crystal & symmetry & system & method & vacuum work function [eV] \\
\hline
Mn3Co4Ga & I4/mmm, #139 & (101) surface, a half-occupied layer of Co termination above Mn, Co and Mn & r²SCAN & 4.06 \\
MnPd2As & Fm-3m, #225 & (110) surface, MnPd2As termination above MnPd2As & r²SCAN & 4.47 \\
SrPd2GaAl & P4/nmm, #129 & (100) surface, SrPd2GaAl termination above SrPd2GaAl & r²SCAN & 3.68 \\
Ti8C2N3 & C2/m, #12 & (221) surface, Ti8C2N3 termination above Ti8C2N3 & r²SCAN & 3.64 \\
SrNi2Ge & P6_3/mmc, #194 & (10-11) surface, Ge termination above Ni & r²SCAN & 3.99 \\
HfZr3Ru4 & R-3m, #166 & (0001) surface, Ru termination above Zr, Ru and Hf & r²SCAN & 4.00 \\
SrCoGa4 & Pmma & (101) surface, ending in Sr over Ga & r²SCAN & 3.14 \\
La3InC & Pm-3m & (111) surface, ending in C over La3In & r²SCAN & 2.78 \\
Mn2FeSi & F-43m, #216 & (111) surface, Mn termination above Si & r²SCAN & 2.90 \\
YPd2Bi & Fm-3m & (100) surface, ending in 2 Pd over YBi & r²SCAN & 4.24 \\
Sr2Mn3As2O2 & I4/mmm, #139 & (110) surface, Mn (out of Mn2O2) termination above Sr2MnAs2 & r²SCAN & 3.59 \\
BiMnSnO6 & P4_2nm, #102 & (210) surface, O termination above O, O (out of BiMnSnO2) and BiMnSn & r²SCAN & 6.16 \\
WMoFeB2 & Imm2, #44 & (011) surface, MoB termination above WB & r²SCAN & 4.07 \\
TaW3 & Fm-3m, #225 & (111) surface, a half-occupied layer of Ta termination above W & r²SCAN & 3.94 \\
BaMgZn2Al & I-4m2, #119 & (001) surface, a half-occupied layer of Ba termination above Zn & r²SCAN & 1.82 \\
Nb2AlC MAX phase & P6_3/mmc, #194 & (10-11) surface, Al termination above Nb & r²SCAN & 4.06 \\
Zr5Pb3Sb & P6_3/mcm, #193 & (0001) surface, Zr3Pb3 termination above Zr2Sb & r²SCAN & 3.86 \\
Sc7Te & Cmcm, #63 & (001) surface, a half-occupied layer of ScTe termination above Sc & r²SCAN & 3.57 \\
BaMg2PtAg & I4mm & (001) surface, ending in half a plane of Ag over Ba & r²SCAN & 3.23 \\
Ti6SiAs2 & P-62m & (0001) surface, ending in Ti3As2 over Ti3Si & r²SCAN & 3.87 \\
Ta2Ru & I4/mmm, #139 & (103) surface, Ta2Ru termination above Ta2Ru & r²SCAN & 4.56 \\
Al5O8 & P6_3mc, #186 & (10-13) surface, AlO2 (out of AlO6) termination above AlO3 & r²SCAN & 7.33 \\
LaVOSe2 & C2/m & (001) surface, ending in half a plane of Se over half a plane of V, half a plane of Se and LaSe & r²SCAN & 5.40 \\
CeNiAs & P-6m2, #187 & (10-11) surface, As termination above Ce & r²SCAN & 3.72 \\
SrAu3In3 & Pmmn, #59 & (010) surface, SrAuIn termination above In & r²SCAN & 3.39 \\
Ba2IrPtZn6 & Fm-3m, #225 & (100) surface, Ba2Zn2 termination above IrPtZn4 & r²SCAN & 3.01 \\
CoNi8 & I4/mmm, #139 & (301) surface, CoNi8 termination above CoNi8 & r²SCAN & 4.94 \\
Ti2Sn3 & Cmce, #64 & (100) surface, TiSn termination above TiSn2 & r²SCAN & 3.99 \\
Ti3CuO & Cmcm, #63 & (010) surface, a half-occupied layer of O termination above Ti & r²SCAN & 3.80 \\
Ti5TaC5 & C2/m, #12 & (20-1) surface, Ti3C2 termination above Ti & r²SCAN & 3.88 \\
MnCuAs & Pnma & (001) surface, ending in Mn over As & r²SCAN & 3.67 \\
Ga8Ge & Fmmm, #69 & (001) surface, 3 Ga termination above 3 Ga & r²SCAN & 4.14 \\